Simulation summary

The (110) surface of Ti2Pd2AlSb (space group I-42d) (4.3 Å film) was studied in DFT (r2SCAN), where its work function equals 4.24 eV.